Simulation summary

Calculations on copper incorporated on the lanthanum sublattice in A-La2O3 (charge -1, spin 1/2, about Cs symmetry, nucleus: La with 7 O at 2.35 to 2.77 Å, 3.31 Å from the atom with the most spin, mean of 2 alike) with PBEsol on HSE06 geometries yield a ∫(ρ↑ − ρ↓) dV over the atom's Voronoi cell of 0.000 electrons.